First-principles data

cubic Y2Ti2O7 (110)/tetragonal BaTiO3 (110) interface | r2SCAN+rVV10 with HSE06 band edges | valence band offset ΔEv (positive if lower in the substrate): -0.121 eV | conduction band offset ΔEc (positive if lower in the substrate): 1.10 eV
Nb8AuIn (space group P4mm) | r2SCAN meta-GGA | magnetic moment per atom: 0.00 μB per atom
cubic FeCo (110)/tetragonal ZnF2 (100) | r2SCAN+rVV10 (remark: this method failed a lab check: work of separation) | separation work: 1.17 J m-2
monolayer SnS on VS2 | r2SCAN+rVV10 with HSE06 band edges (remark: this method failed a lab check: a barrier's change between two contacts, against spectra) | n-type barrier height: 1.79 eV | p-type barrier height: 0.349 eV
trigonal SnS2 (0001)/cubic HfO2 (111), coincidence cell 2 | r2SCAN+rVV10 | separation work: 0.297 J m-2 | minimum atom–atom distance between film and substrate: 3.03 Å | interfacial dipole: -0.0601 eV
Pm-3m KTaO3(110) on P63/m Si3N4(10-10) | r2SCAN+rVV10 | separation work: 1.45 J m-2 | minimum atom–atom distance between film and substrate: 1.66 Å | interfacial dipole: -1.67 eV
a-BaTiO3/GaN | dielectric-dependent PBE0 (remark: a learned potential made the glass) | computed band gap of the dielectric: 5.89 eV
cubic CdF2 (111)/cubic SrN2O6 (111), coincidence cell 2 | r2SCAN+rVV10 | separation work: 0.315 J m-2 | minimum atom–atom distance between film and substrate: 2.41 Å | interfacial dipole: 0.289 eV
fcc Pt (110)/perovskite YCrO3 (001) | r2SCAN+rVV10 with HSE06 band edges (remark: this method failed a lab check: a barrier's change between two metals on one substrate) | n-type barrier height: 2.96 eV | p-type barrier height: 1.47 eV
tetragonal TaAs (001)/cubic GaP (100) | r2SCAN+rVV10 with HSE06 band edges (remark: this method failed a lab check: a barrier's change between two metals on one substrate) | n-type barrier height: 1.61 eV | p-type barrier height: 0.607 eV
hexagonal V2AlC (0001)/hexagonal Si3N4 (10-10), coincidence cell 2 | r2SCAN+rVV10 (remark: this method failed a lab check: work of separation) | separation work: 4.05 J m-2
cubic CdTe (100)/tetragonal HgCdTe2 (001) [zincblende (100)] interface | r2SCAN+rVV10 with HSE06 band edges | valence band offset ΔEv (positive if lower in the substrate): -0.210 eV | conduction band offset ΔEc (positive if lower in the substrate): 0.649 eV
cubic KCl (100)/cubic CsPbF3 (100) interface | r2SCAN+rVV10 with HSE06 band edges | valence band offset ΔEv (positive if lower in the substrate): -2.40 eV | conduction band offset ΔEc (positive if lower in the substrate): 1.43 eV
rhombohedral RbNdO2 (10-14)/orthorhombic BaTiO3 (010) | r2SCAN+rVV10 | separation work: 0.621 J m-2 | minimum atom–atom distance between film and substrate: 2.42 Å | interfacial dipole: -1.25 eV
trigonal La2O2S (0001)/trigonal Ge2As2Te5 (0001), coincidence cell 2 | r2SCAN+rVV10 | separation work: 0.361 J m-2 | minimum atom–atom distance between film and substrate: 3.04 Å | interfacial dipole: -0.230 eV
alpha-Zn3P2 (space group P42/nmc) | r2SCAN meta-GGA | magnetic moment per atom: 0.00 μB per atom
Cu host with Cl solute at T = 650 K | r2SCAN meta-GGA | Gibbs energy of GB segregation: -1.07 eV | solute segregation energy at the strongest trapping site: -1.34 eV | change in crystal volume due to one solute atom: 8.57 Å^3
junction between Si and SiSn (6.25% Sn), pseudomorphic on Si0.75Ge0.25(001) | HSE06 + SOC | conduction band offset ΔEc (positive if lower in the first layer): 0.139 eV | valence band offset ΔEv (positive if lower in the second layer): -0.133 eV | computed Eg(first layer): 0.961 eV | computed Eg(second layer): 0.967 eV
CaIn2 (space group P6_3/mmc), partner: Al(111), face: (1 1 0) | r2SCAN+rVV10 | adhesion energy per unit area on Al(111) calculated with r2SCAN+rVV10: 1.49 J m-2
Fm-3m Ir(100) on Pm-3n Nb3Au(100), fit 2 | r2SCAN+rVV10 | separation work: 5.86 J m-2 | minimum atom–atom distance between film and substrate: 2.61 Å | contact potential difference Φ(film) − Φ(substrate): 1.22 eV
Mo3Si on Si (001) | r2SCAN with HSE06 band edges | n-type barrier height: 0.553 eV | p-type barrier height: 0.566 eV
trigonal CaO2H2 (0001)/hexagonal GaS (0001) interface | r2SCAN+rVV10 with HSE06 band edges | valence band offset ΔEv (positive if lower in the substrate): -0.0333 eV | conduction band offset ΔEc (positive if lower in the substrate): 3.83 eV
cubic BaSnO3 (100)/hexagonal CdS (10-10) interface | r2SCAN+rVV10 with HSE06 band edges | valence band offset ΔEv (positive if lower in the substrate): -1.52 eV | conduction band offset ΔEc (positive if lower in the substrate): -1.13 eV
GeSe/WSi2N4 bilayer | r2SCAN+rVV10 with HSE06 band edges | conduction band offset ΔEc (positive if lower in the bottom layer): -0.151 eV
R-3m PdCoO2(01-12) on Pm-3m Sc3InN(111) | r2SCAN+rVV10 | separation work: 4.01 J m-2 | minimum atom–atom distance between film and substrate: 2.02 Å | contact potential difference Φ(film) − Φ(substrate): 0.955 eV
bcc Nb (110)/hexagonal AlN (11-20), coincidence cell 2 | r2SCAN+rVV10 (remark: this method failed a lab check: work of separation) | separation work: 2.57 J m-2
BiLaO12Ta2Y2 (space group P2/c) | r2SCAN meta-GGA | elastic modulus (E): 164 GPa
F-43m ZnS(100) on Fm-3m MnSe(100) | r2SCAN+rVV10 with HSE06 band edges | valence band offset ΔEv (positive if lower in the substrate): -1.12 eV | conduction band offset ΔEc (positive if lower in the substrate): 0.0889 eV
Fd-3m LaPt2(110) on F-43m BP(110) | r2SCAN+rVV10 with HSE06 band edges (remark: this method failed a lab check: a barrier's change between two metals on one substrate) | n-type barrier height: 1.29 eV | p-type barrier height: 0.656 eV
Au on SiGe (001) | r2SCAN meta-GGA | interfacial energy γ: 0.437 J m-2
SrGa12O19 (space group P63/mmc) | HSE06 hybrid DFT | computed band gap: 3.99 eV
cubic BaSnO3 (110)/tetragonal CuInSe2 (110) interface | r2SCAN+rVV10 with HSE06 band edges | valence band offset ΔEv (positive if lower in the substrate): -2.50 eV | conduction band offset ΔEc (positive if lower in the substrate): -0.662 eV